{"formula": "Cd2SeTe", "sg": "R3m", "xc": "PET-OMat-S+D3(BJ) (machine-learned potential)", "G_VRH [GPa]": 11.74, "VRH Young's modulus [GPa]": 32.28, "elastic constant C11 [GPa]": 63.46, "elastic constant C12 [GPa]": 33.95, "elastic constant C13 [GPa]": 30.92, "elastic constant C33 [GPa]": 68.42}
{"formula": "PdAu2In3", "sg": "No. 65", "xc": "r2SCAN meta-GGA", "formation energy [eV atom⁻¹]": -0.3}
{"formula": "ordered Cd0.5Hg0.5Te", "sg": "No. 26", "xc": "r2SCAN meta-GGA", "longest Cd bond length in the first coordination shell [angstrom]": 2.846}
{"formula": "FeCo2Pt2", "sg": "No. 139", "xc": "RPBE", "remark": "doubtful: it includes the strain energy of another functional's geometry", "formation energy [eV atom⁻¹]": -0.1}